{"formula": "AsP5", "case": "neutral P-on-As antisite in a sheet, 30-atom cell, As-rich", "xc": "HSE06", "formation energy [eV]": -0.19}
{"formula": "Ag4 Hg3 Se9 Sn2", "sg": "P1", "xc": "vdW-DF-C09", "calculated gap between filled and empty levels [eV]": 0.000}
{"formula": "Al5 Ga1 Sb6", "sg": "R3", "xc": "r2SCAN", "lattice constant a [Å]": 7.531, "lattice constant c [Å]": 21.51}
{"formula": "C1 Ge4", "sg": "P-1", "case": "In_Ge (site 4 of 4), 1 in 24", "xc": "LDA", "density of states within about 0.4 eV of the Fermi level [states/eV per atom]": 0.096}
{"formula": "MgCuP", "sg": "P63mc", "case": "(10-10) surface, 6.8 Å film", "xc": "r2SCAN+rVV10", "surface energy [J/m²]": 1.46}
{"formula": "Ni1 Ta3", "sg": "Pm-3n", "case": "Sc_Ta, 1 in 24", "xc": "r2SCAN", "substitution energy [eV]": 0.17}
{"formula": "Rh3 W1", "sg": "P63/mmc", "case": "La_W, 1 in 6", "xc": "PBEsol", "density of states within about 0.4 eV of the Fermi level [states/eV per atom]": 0.714}
{"formula": "Ru1 V11", "sg": "Immm", "case": "(001) surface plane, 6.2 Å film", "xc": "HSE06", "density of states within about 0.2 eV of the Fermi level [states/eV per atom]": 0.928}
{"formula": "Cr1 Pd14 Te1", "sg": "P4/mmm", "xc": "r2SCAN", "density of states within about 0.4 eV of the Fermi level [states/eV per atom]": 1.174, "spin polarisation near the Fermi level [%]": 22.14, "largest spin moment on one atom [μB]": 3.516}
{"formula": "Co3 Ir5 Rh1", "sg": "Imm2", "xc": "PBEsol+DMFT", "largest lasting moment of a d shell in the paramagnet [μB]": 0.396, "largest instantaneous moment of a d shell [μB]": 1.558, "mass enhancement of the quasiparticles": 1.350}
{"formula": "TiVO4", "sg": "Pmc21", "xc": "HSE06", "remark": "doubtful", "calculated widest gap near the Fermi level [eV]": 2.195}
{"formula": "Bi1 Pd5 Se2", "sg": "I4/mmm", "case": "nanosheet, 3 layers", "xc": "r2SCAN-L", "work function [eV]": 4.70}
{"formula": "Cl1 Hf1 S2 Tl1", "sg": "P21/m", "case": "(100) surface plane, 16.0 Å film", "xc": "HSE06", "surface energy [J/m²]": 0.13}
{"formula": "In2 N5 Sc2 Y1", "sg": "R3m", "case": "Si_N (next to 3 In and 3 Sc), 5% Si", "xc": "r2SCAN", "lattice constant a [Å]": 3.335, "lattice constant c [Å]": 40.66, "mean distance from the doped site to its 6 nearest neighbours [Å]": 2.499, "change in volume per atom [%]": 3.833}
{"formula": "Cd3 S2 Te1", "sg": "Fdd2", "case": "(010) surface plane, 6.4 Å film", "xc": "r2SCAN", "calculated band gap [eV]": 2.14}
{"formula": "PtAl3", "sg": "Pnma", "case": "(010) surface, 11.5 Å film", "xc": "r2SCAN", "surface energy [J/m²]": 1.54}
{"formula": "Fe1 Sb1 Se1", "sg": "P21/c", "case": "(010) surface plane, 12.1 Å film", "xc": "r2SCAN+rVV10", "electron affinity [eV]": 4.65}
{"formula": "Al1 As1 Ga1 Sb1", "sg": "P1", "xc": "r2SCAN0", "remark": "doubtful", "calculated band gap [eV]": 1.57}
{"formula": "Mg1 Pd2 Zn1", "sg": "I4/mmm", "case": "neutral N_i, 32-atom cell, from the pure elements", "xc": "r2SCAN", "formation energy [eV]": 1.77}
{"formula": "Al4 Ge2 Rh1 Y1", "sg": "R-3m", "case": "neutral Vac_Ge, 32-atom cell, from the pure elements", "xc": "HSE06", "remark": "doubtful: it includes the strain energy of another functional's geometry", "formation energy [eV]": 2.25}
{"formula": "Pd3S", "sg": "Cmcm", "xc": "LDA", "remark": "doubtful: the average over energy may be far from the value at the Fermi level itself, and can even change the other way", "density of states within about 0.4 eV of the Fermi level [states/eV per atom]": 0.575}
{"formula": "WPd3", "sg": "I4/mmm", "xc": "r2SCAN", "lattice constant a [Å]": 3.854, "lattice constant c [Å]": 7.991, "density [g/cm³]": 14.08, "mean distance to the nearest neighbour [Å]": 2.725, "shortest distance between two atoms [Å]": 2.725}
{"formula": "Ba3Se2Po", "sg": "P-3m1", "case": "neutral Se-on-Po antisite, 24-atom cell, from the pure elements", "xc": "PET-MAD-S 1.6 (machine-learned potential)", "formation energy [eV]": -1.02}
{"formula": "Al2 N4 Sc1 Y1", "sg": "R3m", "case": "(11-20) surface plane, 6.2 Å film", "xc": "vdW-DF3-opt1", "electron affinity [eV]": 2.60}
{"formula": "As1 K1 Li2", "sg": "Pmmn", "case": "(100) surface plane, 8.9 Å film", "xc": "HSE06", "mean distance to the nearest neighbour [Å]": 2.692, "distance between the film's outermost nuclei [Å]": 6.806, "shortest distance between two atoms [Å]": 2.424}
{"formula": "Mo1 W3", "sg": "P4/nmm", "case": "(100) surface plane, 9.4 Å film", "xc": "WC", "density of states within about 0.2 eV of the Fermi level [states/eV per atom]": 1.062}
{"formula": "Cr1 O6 Pd2", "sg": "C2/m", "xc": "N12", "largest spin moment on one atom [μB]": 1.973}
{"formula": "KTlO2", "sg": "R-3m", "case": "(11-20) surface, 8.6 Å film", "xc": "r2SCAN", "calculated smallest direct gap [eV]": 1.724}
{"formula": "As1 Au1 Ca1", "sg": "P-6m2", "xc": "BEEF-vdW", "calculated band gap [eV]": 0.00}
{"formula": "RhAg8", "sg": "I4/mmm", "xc": "PET-OMAD-S (machine-learned potential)", "volume [Å³ per atom]": 16.2}
{"formula": "Ag1 Ge2 Sr2", "sg": "C2/m", "case": "(001) surface plane, 9.8 Å film", "xc": "HSE06", "density of states within about 0.2 eV of the Fermi level [states/eV per atom]": 0.537}
{"formula": "As1 Ca2 Cu8 Sb3", "sg": "Amm2", "xc": "r2SCAN", "density [g/cm³]": 6.968, "mean distance to the nearest neighbour [Å]": 2.611, "lattice constant a [Å]": 4.065, "lattice constant b [Å]": 11.14, "lattice constant c [Å]": 10.83, "mean distance from Sb to its 6 nearest neighbours [Å]": 2.644}